O solute at the Σ9(221)[1-10] STGB in fcc Cu, one solute atom per 0.77 nm²
functional: DFT (PBEsol)
remark: the same calculation in r2SCAN missed its lab check
segregation energy at the most stable site, relative to an interstitial site in bulk Cu (negative = favorable segregation): -0.98 eV